Computed values

When hexagonal Fe3GaGe2 (space group P6/mmm) is calculated with DFT-r2SCAN, the bulk modulus B_0 is 127 GPa.
We ran DFT-r2SCAN on rhombohedral Ti2Mn3Ge (space group R-3m) and found that its bulk modulus B_0 is 95 GPa.
We ran r²SCAN+rVV10 on trigonal CsSnSbTe3 (space group P3m1) and found that its bulk modulus B_0 is 33 GPa.
When rhombohedral Tl2CaSe2 (space group R-3m) is calculated with r²SCAN+rVV10, the bulk modulus B_0 is 28 GPa.
We ran r²SCAN+rVV10 on defect chalcopyrite HgAl2Te4 and found that its bulk modulus B_0 is 34 GPa.
When monoclinic Ba2MgBr6 (space group P21/c) is calculated with r²SCAN+rVV10, the bulk modulus B_0 is 25 GPa.
We ran DFT-r2SCAN on orthorhombic Mg5MnRh6 (space group Cmmm) and found that its bulk modulus B_0 is 135 GPa.
When orthorhombic NaBaSn (space group Imm2) is calculated with DFT-r2SCAN, the bulk modulus B_0 is 24 GPa.